Simulation summary

Formula & Case & Theory & Remark & Result \\
\hline
SiO2/Si(001) interface & Si dangling bond (backed by three Si, a model of the Pb1 centre) with added CH3 near the interface, 0.7 Å deep in Si, measured from interface 2 & HSE06 & one site in one model; the site was built around H, so may be tight; a lower structure may be missing; not checked against measurements & energy released on binding a free CH3 radical (positive if bound), charge 0 throughout 2.83 eV; binding energy (positive if bound) relative to a free CH3 radical (Fermi level at the VBM of Si) 2.83 eV; binding energy (positive if bound) relative to a free CH3 radical (Fermi level at mid-gap of Si) 2.83 eV; binding energy (positive if bound) relative to a free CH3 radical (Fermi level at the CBM of Si) 2.66 eV \\
Si dangling bond (backed by two Ge and one O) with added CH3 near the interface of HfO2/SiO2 on Si0.75Ge0.25(001) strained to Si & 0.4 Å into the Si0.75Ge0.25 from interface 4, lower (001) face of Si0.75Ge0.25 against SiO2 & HISS & one site in one model; the site was built around H, so may be tight; a lower structure may be missing; not checked against measurements & energy released on binding a free CH3 radical (positive if bound), charge 0 throughout 3.51 eV; binding energy (positive if bound) relative to a free CH3 radical (Fermi level at the VBM of Si0.75Ge0.25) 3.44 eV; binding energy (positive if bound) relative to a free CH3 radical (Fermi level at mid-gap of Si0.75Ge0.25) 3.51 eV; binding energy (positive if bound) relative to a free CH3 radical (Fermi level at the CBM of Si0.75Ge0.25) 3.37 eV \\